Computed values

The band of the wag of PH2 bonded to Si (one mode per cell) at the reacting site after the step PH3(g) → PH2* + H* (at the two atoms of one dimer (bare Si and bare Ge)) on clean Si(001)-2×1 (2.4 nm² cell) was studied in r2SCAN+rVV10 (remark: the product may have lower forms), where its harmonic wavenumber equals 640 cm-1 and its harmonic wavenumber with D in place of H equals 497 cm-1. Within RPBE at r2SCAN's lattice, the H–H complex (H_i–H_i) in alpha-quartz silica (charge 0, C2 symmetry, local vibrational mode: the only one, mainly a stretch of H-H) is found to have a harmonic wavenumber of 4475 cm-1.